PBEsol run on Fe5Ga [C2/m], (100) surface, 10.4 Å film finished: electron work function = 4.22 eV
LDA+U run on PbSnFeLiO₆ [R3, rhombohedral] (remark: doubtful: the result may owe much to the strain of another method's geometry) finished: density of electronic states g(E) within roughly 0.4 eV on either side of the Fermi level = 0.310 states/eV per atom, degree of spin polarisation around EF = 33.07 %, maximum site-projected spin moment = 3.792 μB